Computed values

1. Ta2CrSi2C5 (P3m1): DFT-r2SCAN (remark: doubtful: it includes the strain energy of another functional's geometry) formation energy 0.01 eV/atom
2. Ba1 Cu2 Pb2 Y1 (P$\bar{3}$m1): DFT-HSE06 (remark: doubtful: it includes the strain energy of another functional's geometry) formation energy -0.50 eV/atom
3. tin selenide (F$\bar{4}$3m): DFT-PBEsol formation energy -0.12 eV/atom; vs expt.: SnSe (Pnma): formation enthalpy = -94.1 kJ/mol (298 K)
4. Ba2Pb2Sb2O (I4/mmm): revTPSS (remark: doubtful: it includes the strain energy of another functional's geometry) formation energy -1.00 eV/atom
5. Sr2Cu2TiSe5 (C2/m): BEEF-vdW (remark: doubtful: it includes the strain energy of another functional's geometry) formation energy -1.15 eV/atom
6. As1 Ca1 In2 (P4/mmm): PET-MAD-S 1.6 (machine-learned potential) formation energy -0.50 eV/atom
7. Pb2 Se1 Te3 Zn2 (P$\bar{4}$m2): PET-OMAD-S (machine-learned potential) formation energy -0.25 eV/atom
8. Mo1 Pt2 Se3 Te3 (P3m1): r2SCAN+rVV10 formation energy -0.32 eV/atom
9. Ru3 V5 (P4/mmm): DFT-r2SCAN formation energy -0.35 eV/atom
10. Al2 Fe1 Ir2 Pd1 Ti2 (P$\bar{4}$m2): DFT-r2SCAN formation energy -0.86 eV/atom
11. Sb4AlP5 (I-4m2): DFT-r2SCAN formation energy 0.24 eV/atom
12. Re1 S2 Se4 Ti2 (P3m1): r2SCAN+rVV10 formation energy -0.89 eV/atom
13. S1 Se2 Sn4 Te1 (P4/mmm): WC (remark: doubtful: it includes the strain energy of another functional's geometry) formation energy -0.38 eV/atom
14. C3 Hf2 N1 Zr2 (R$\bar{3}$m): DFT-HSE06 (remark: doubtful: it includes the strain energy of another functional's geometry) formation energy -1.32 eV/atom
15. La2 Pd3 Sb4 Zn1 (P$\bar{4}$m2): DFT-PBEsol formation energy -0.80 eV/atom
16. Mo5 Ta1 Ti1 V1 (I4mm): PET-OMat-S (machine-learned potential) formation energy -0.10 eV/atom
17. Hf1 La2 Li2 Pt4 Zr1 (C222): r2SCAN+SOC formation energy -0.90 eV/atom
18. Nb1 Pt5 Zn2 (I4/mmm): MS-PBEl (remark: doubtful: it includes the strain energy of another functional's geometry) formation energy -0.64 eV/atom
19. Zr8C4S (P-4m2): TM (remark: doubtful: it includes the strain energy of another functional's geometry) formation energy -0.82 eV/atom
20. Ge2 S1 Se1 Y4 (R3m): DFT-r2SCAN formation energy -1.55 eV/atom
21. In1 La4 O12 Sc3 (P$\bar{1}$): MACE-MPA-0 (machine-learned potential) formation energy -3.44 eV/atom
22. Cl6 Cu2 Mo1 (R$\bar{3}$): SOGGA (remark: doubtful: it includes the strain energy of another functional's geometry) formation energy -0.66 eV/atom
23. Ba2CaTaO6 (C2/m): MACE-MPA-0 (machine-learned potential) formation energy -2.95 eV/atom
24. S2 Sb1 Sn1 Y4 (P2/m): r2SCAN+SOC formation energy -1.68 eV/atom